Na2LiTlTe3 (P4/mmm)
functional: MACE-MPA-0 (machine-learned potential)
remark: doubtful: the cell and its end members may not have kept one structure
energy of mixing ΔE_mix (reference states: Li₃TlTe₃ and Na₃TlTe₃, both in space group Pm3̄m): 6.515 meV atom⁻¹